Simulation summary

Task: estimate the DFT (PBEsol) result for HfMo₂ (#227) (remark: not checked against measurements).
Answer: resistivity–mean free path product, constant-λ approximation 11.5 ×10⁻¹⁶ Ω m²

Q: What does r2SCAN with spin–orbit coupling give for Ni₃Pb₂S₂ (#166) (structure optimized with r2SCAN)?
A: The (ρ₀λ)_a, constant mean free path is 30.4 ×10⁻¹⁶ Ω m², the c-axis ρ₀λ figure of merit in the constant-mean-free-path approximation is 41.3 ×10⁻¹⁶ Ω m² and the product of bulk resistivity and electron mean free path ρ_0λ (constant λ, conductivity averaged over directions) is 33.3 ×10⁻¹⁶ Ω m².

Q: What does r2SCAN with spin–orbit coupling give for Mo3Te4 (R-3) (r2SCAN structure) (remark: its Fermi surface is small, so slight doping could change this greatly)?
A: The (ρ₀λ)_a, constant mean free path is 136 ×10⁻¹⁶ Ω m², the c-axis ρ₀λ figure of merit in the constant-mean-free-path approximation is 219 ×10⁻¹⁶ Ω m² and the product of bulk resistivity and electron mean free path ρ_0λ (constant λ, conductivity averaged over directions) is 156 ×10⁻¹⁶ Ω m².

Task: estimate the r2SCAN meta-GGA result for Mo₃Ir (#223) (structure optimized with r2SCAN) (remark: the lattice has imaginary phonons at 295 K in one or more functionals).
Answer: resistivity–mean free path product, constant-λ approximation 8.98 ×10⁻¹⁶ Ω m²

Q: What does r2SCAN meta-GGA give for La₂BiN (#129) (structure optimized with r2SCAN) (remark: without dispersion, so weakly bound layers or chains may lie too far apart; its Fermi surface is small, so slight doping could change this greatly; it has a gap, or nearly one, in some functional, so may be no metal)?
A: The (ρ₀λ)_a, constant mean free path is 440 ×10⁻¹⁶ Ω m², the c-axis ρ₀λ figure of merit in the constant-mean-free-path approximation is 386 ×10⁻¹⁶ Ω m² and the product of bulk resistivity and electron mean free path ρ_0λ (constant λ, conductivity averaged over directions) is 420 ×10⁻¹⁶ Ω m².

Q: What does DFT (PBEsol) give for half-Heusler MgPtSb (#216) (remark: not checked against measurements)?
A: The resistivity–mean free path product, constant-λ approximation is 11.5 ×10⁻¹⁶ Ω m².

Q: What does HSE06 hybrid DFT give for YHg3 (P63/mmc) (r2SCAN structure)?
A: The (ρ₀λ)_a, constant mean free path is 13.9 ×10⁻¹⁶ Ω m², the c-axis ρ₀λ figure of merit in the constant-mean-free-path approximation is 14.5 ×10⁻¹⁶ Ω m² and the product of bulk resistivity and electron mean free path ρ_0λ (constant λ, conductivity averaged over directions) is 14.1 ×10⁻¹⁶ Ω m².

Task: estimate the LAK result for Ba₅Pb₃ (#140) (structure optimized with r2SCAN) (remark: the structure isn't fully relaxed).
Answer: (ρ₀λ)_a, constant mean free path 92.0 ×10⁻¹⁶ Ω m², c-axis ρ₀λ figure of merit in the constant-mean-free-path approximation 252 ×10⁻¹⁶ Ω m² and product of bulk resistivity and electron mean free path ρ_0λ (constant λ, conductivity averaged over directions) 117 ×10⁻¹⁶ Ω m²